Simulation summary

According to DFT-PBEsol, L12 Ni₃Fe (-2% uniaxial strain along [110]) has a lowest ω_opt(Γ) (< 0 if imaginary) of 206.5 cm⁻¹.

At the WC level, CdSnO3 [P21/m] shows a lowest ω_opt(Γ) (< 0 if imaginary) of 52.06 cm⁻¹.

At the rVV10 level, trigonal Se (-2.25% biaxial strain in the (10-10) plane, other dimensions held) shows a lowest ω_opt(Γ) (< 0 if imaginary) of 123.7 cm⁻¹.

According to MACE-MPA-0 (machine-learned potential), Cd₂Mg₃ZnSe₆ [P1, No. 1] has a lowest ω_opt(Γ) (< 0 if imaginary) of 41.90 cm⁻¹.

According to DFT-PBEsol, BaNi₂Si [R-3m, No. 166] has a lowest ω_opt(Γ) (< 0 if imaginary) of 58.16 cm⁻¹, a ρab (phonon-limited, 300 K) of 13.65 μΩ·cm, a c-axis ρe-ph at room temperature of 90.48 μΩ·cm, an electron-phonon coupling strength λ of 0.428 and an electron mean free path at room temperature of 5.541 nm.

At the DFT-PBEsol level, PbBiF₅ [C2/c, No. 15] shows a lowest ω_opt(Γ) (< 0 if imaginary) of -37.01 cm⁻¹, an average high-frequency dielectric constant of 2.974 and a direction-averaged n(0) of 1.724.

According to DFT-PBEsol, BaIrGe2 [R-3m] has a lowest ω_opt(Γ) (< 0 if imaginary) of 63.16 cm⁻¹.

At the hybrid DFT (HSE06) level, Pd₂Si [P-62m, No. 189] shows a lowest ω_opt(Γ) (< 0 if imaginary) of 43.76 cm⁻¹.

According to SOGGA, Hg2Mg4S3Se3 [P3m1] has a lowest ω_opt(Γ) (< 0 if imaginary) of 19.50 cm⁻¹.

According to hybrid DFT (HSE06), CdPb₂HgS₃Se [Pm, No. 6] has a lowest ω_opt(Γ) (< 0 if imaginary) of 19.05 cm⁻¹.

At the SevenNet-0 (machine-learned potential) level, MgCd₂ZnS₄ [Pm, No. 6] shows a lowest ω_opt(Γ) (< 0 if imaginary) of 48.96 cm⁻¹.

According to DFT (r2SCAN), RbH [P63/mmc] has a lowest ω_opt(Γ) (< 0 if imaginary) of 54.18 cm⁻¹, an average high-frequency dielectric constant of 2.666, a direction-averaged n(0) of 1.633 and an optical birefringence (extraordinary minus ordinary) of 0.014.

According to DFT-PBEsol, CaSnO₃ [R-3, No. 148] (-1% uniaxial strain along [11-20]) has a lowest ω_opt(Γ) (< 0 if imaginary) of 151.3 cm⁻¹.

At the HISS level, Sc₂Se [I4/mmm, No. 139] shows a lowest ω_opt(Γ) (< 0 if imaginary) of 124.5 cm⁻¹.

At the DFT (r2SCAN) level, Si3Se4 [Pbam] (+1.6% uniaxial strain along [010], other dimensions held) (remark: doubtful: a control may not isolate what it is meant to, or may not be quite as described) shows a lowest ω_opt(Γ) (< 0 if imaginary) of 30.66 cm⁻¹.

According to MACE-MPA-0 (machine-learned potential), Nb4W [I4/m] (+0.75% biaxial strain in the (001) plane) has a lowest ω_opt(Γ) (< 0 if imaginary) of 129.8 cm⁻¹.